First-principles data

Task: estimate the r²SCAN+rVV10 result for K2Hg3Ge2Se8 in Aea2.
Answer: effective mass of electrons along the crystallographic a axis 0.25 m₀, effective mass of electrons along the crystallographic b axis 0.25 m₀ and conduction-band effective mass along c 0.55 m₀

Q: What does r²SCAN+rVV10 give for Cs2Pr2ZrSe6 in C2/m?
A: The mh* along b is 0.50 m₀, the mh* (∥ a) is 0.58 m₀ and the effective mass of holes along c* is 15 m₀.

Task: estimate the r²SCAN+rVV10 result for Cs2Li2HfSe4 in C222.
Answer: average Bader volume of Cs 38.8 Å³, average Bader volume of Li 3.9 Å³, average Bader volume of Hf 15.5 Å³ and average Bader volume of Se 44.6 Å³

Task: estimate the DFT (r2SCAN) result for Y3Mg3RhAu2 in P-62m.
Answer: average volume per atom 22.1 Å^3/atom

Q: What does DFT (r2SCAN) give for Nb2ZnIn in I4/mmm?
A: The g(EF) is 0.35 per eV per atom.

Q: What does r²SCAN+rVV10 give for SnGe2Te3 in P-3m1?
A: The ΔEf is -0.10 eV/atom.

Task: estimate the hybrid DFT (HSE06) result for FrGa(SeO4)2 in C2/m.
Answer: calculated energy band gap 5.01 eV

Q: What does r²SCAN+rVV10 give for Ca(NH2SO3)2·4H2O in C2/c?
A: The hole effective mass at 9° from [10−1] is 32 m₀.

Q: What does DFT (r2SCAN) give for CuBS2 in I-42d?
A: The energy offset between the first and second valence bands is 0.23 eV.

Q: What does DFT (r2SCAN) give for FeCo4Ni4 in I4/mmm?
A: The μ0M is 1.54 T and the degree of spin polarisation at the Fermi energy is -73 %.

Q: What does r²SCAN+rVV10 give for Pr3CCl5 in C2/c?
A: The stiffness matrix element C44 is 27.7 GPa, the stiffness matrix element C55 is 9.6 GPa, the stiffness matrix element C66 is 11.8 GPa, the stiffness matrix element C15 is -1.9 GPa, the stiffness matrix element C25 is 3.1 GPa and the stiffness matrix element C35 is -0.8 GPa.

Q: What does DFT (r2SCAN) give for FeV2S4 in C2/m?
A: The partial DOS of Fe 3d states at EF per eV and Fe atom is 0.51, the partial DOS of V 3d states at EF per eV and V atom is 0.22 and the partial DOS of S 3p states at EF per eV and S atom is 0.039.